orthorhombic mercury monoxide was studied in r2SCAN+rVV10, where its average vibrational frequency of the mercury atoms equals 91 cm^-1 and its average vibrational frequency of the oxygen atoms equals 379 cm^-1.
Within r2SCAN+rVV10, sodium tetrafluoroantimonate(III) in P2₁/c, #14 (remark: without LO-TO splitting) is found to have a highest Γ-point phonon frequency of 572 cm^-1.
Within r2SCAN+rVV10, HgZnSe₂ in Pmn2₁, #31 (temp. 300 K) is found to have a frequency at which the normalised accumulated lattice thermal conductivity for 100 nm crystallites reaches 50% of 67 cm^-1 and a frequency at which the normalised accumulated lattice thermal conductivity for 100 nm crystallites reaches 90% of 102 cm^-1.
Conduction electrons in K₄Be₃O₅ in C2/c, #15 was studied in HSE06 + spin-orbit coupling, where its thermoelectric power (TEP) at 300 K with doping of 1e+18 per cubic centimetre equals -407 μV K⁻¹, its thermoelectric power (TEP) at 300 K with doping of 1e+19 per cubic centimetre equals -216 μV K⁻¹ and its thermoelectric power (TEP) at 300 K with doping of 1e+20 per cubic centimetre equals -68 μV K⁻¹.